Calculated properties

LaB4C4 in P-6m2, +1.2% biaxial strain in the (0001) plane; DFT-PBEsol; electronic DOS in a window of about ±0.2 eV centered on the Fermi energy: 0.428 states/eV per atom; E(ε) − E(0): 5.908 meV atom⁻¹; average in-plane stress (tensile positive): 6.220 GPa
TaAu3 in #225; HISS; electronic DOS in a window of about ±0.2 eV centered on the Fermi energy: 0.317 states/eV per atom; average Fermi velocity: 7.443 10⁵ m/s
Zr4CrCN4 in #44; DFT (r2SCAN); electronic DOS in a window of about ±0.2 eV centered on the Fermi energy: 0.281 states/eV per atom; degree of spin polarisation around EF: -1.75 %; maximum site-projected spin moment: 2.782 μB
MgLa2NiIn in #123, shear strain of +4.5% between the [110] and [001] directions; hybrid DFT (HSE06); electronic DOS in a window of about ±0.2 eV centered on the Fermi energy: 0.620 states/eV per atom; E(ε) − E(0): 4.416 meV atom⁻¹; shear stress component: 1.099 GPa
Ag3Sn in #194; SCAN; electronic DOS in a window of about ±0.2 eV centered on the Fermi energy: 0.258 states/eV per atom
SrIr2P2 in #139, under uniaxial strain of +3% in the [110] direction; rSCAN; electronic DOS in a window of about ±0.2 eV centered on the Fermi energy: 0.406 states/eV per atom
RhCu2Al4 in #12; DFT-PBEsol; electronic DOS in a window of about ±0.2 eV centered on the Fermi energy: 0.350 states/eV per atom
Y2CoNi4Si3 in P-4m2, -2% uniaxial strain along [100]; DFT-PBEsol; electronic DOS in a window of about ±0.2 eV centered on the Fermi energy: 0.832 states/eV per atom; degree of spin polarisation around EF: -21.43 %; maximum site-projected spin moment: 1.425 μB; E(ε) − E(0): 2.657 meV atom⁻¹; stress along the uniaxial loading direction (positive for tension): -2.530 GPa
cubic zirconium trialuminide; DFT-PBEsol; electronic DOS in a window of about ±0.2 eV centered on the Fermi energy: 0.460 states/eV per atom; Voigt–Reuss–Hill shear modulus: 71.21 GPa; VRH-averaged elastic modulus E: 175.5 GPa; elastic stiffness coefficient c11: 189.3 GPa; elastic stiffness coefficient c12: 69.28 GPa; elastic stiffness coefficient c44: 79.85 GPa; vs measured: ZrAl3 (tetragonal, I4/mmm): Young's modulus 196 GPa
TiNi2Pt in #123; DFT (r2SCAN) (remark: doubtful: the average over energy may be far from the value at the Fermi level itself, and can even change the other way); electronic DOS in a window of about ±0.2 eV centered on the Fermi energy: 0.289 states/eV per atom
rocksalt cadmium telluride, [001] axis strained by +1.6%, remaining dimensions unchanged; SCAN; electronic DOS in a window of about ±0.2 eV centered on the Fermi energy: 0.439 states/eV per atom; average Fermi velocity: 5.235 10⁵ m/s
FeIr4Ni2Pd in Pm; MGGAC; electronic DOS in a window of about ±0.2 eV centered on the Fermi energy: 0.867 states/eV per atom; degree of spin polarisation around EF: -20.02 %; maximum site-projected spin moment: 3.287 μB
PbHg4SSe4 in #160; mBEEF; electronic DOS in a window of about ±0.2 eV centered on the Fermi energy: 0.331 states/eV per atom
Pd3AgCu2Au2 in #160; DFT (r2SCAN); electronic DOS in a window of about ±0.2 eV centered on the Fermi energy: 0.334 states/eV per atom
ReFe in #51, lattice fixed to that of MnFe; mBEEF; electronic DOS in a window of about ±0.2 eV centered on the Fermi energy: 0.688 states/eV per atom; average Fermi velocity: 5.127 10⁵ m/s
Ta3Cr4 in #139; hybrid DFT (HSE06); electronic DOS in a window of about ±0.2 eV centered on the Fermi energy: 0.667 states/eV per atom